Ti3In (space group Pm-3n) by DFT-PBEsol -> DOS within ~0.4 eV of EF 1.397 states/eV per atom
HfIrSn (space group Pnma) by DFT-r2SCAN -> formation energy -0.59 eV per atom
monoclinic BiCsKLaSe4 (space group P2/m, #10) by DFT-PBEsol -> formation energy -1.27 eV per atom
orthorhombic Cd4Hg3Te7 (space group Imm2, #44) by DFT-PBEsol -> calculated HOMO-LUMO energy gap ΔEHL 0.000 eV
monoclinic Ag4In8La (space group C2/m, #12) by DFT-PBEsol -> incompressibility 69 GPa
(10-10) hexagonal Au2In3PtY3 surface (space group P-62m, #189), 19.9 Å slab by DFT-HSE06 -> electron work function 3.49 eV
Ba6SeS4 (space group C2/m) by PET-OMAD-S (machine-learned potential) -> isotropic shear modulus μ (Hill approximation) 19.37 GPa, VRH-averaged elastic modulus E 48.52 GPa, maximum zone-centre vibrational frequency of the computational cell 196.6 cm⁻¹, energy relative to the composition-weighted average of Ba6S5 and Ba6Se5 in their C2/m forms 3.013 meV atom⁻¹, ν (Hill average) 0.252, vL (polycrystal) 3.629 km/s
rhombohedral Co3CuO8Pd4 (space group R-3m, #166) by DFT-HSE06 -> largest on-site spin moment 0.967 μ_B
(11-20) hexagonal Cr2MoN4V surface (space group P-6m2, #187), 5.5 Å slab by DFT-HSE06 -> calculated band-gap energy 0.00 eV
La2MnIr3 (space group R-3m), Ag substituting for Ir, 1 in 12 by DFT-HSE06 (remark: doubtful: it includes the strain energy of another functional's geometry) -> energy of substitution 1.27 eV
CaIn2Bi (space group P4/mmm), neutral In-on-Bi antisite, 32-atom cell, from the pure elements by DFT-HSE06 (remark: doubtful: it includes the strain energy of another functional's geometry) -> formation energy 0.42 eV
AsMgPd2, (001) thin film, roughly 8 angstroms thick, using the ordered phase's crystallographic axes, outermost magnesium atoms replaced by cadmium by HSE12s -> electron work function 4.75 eV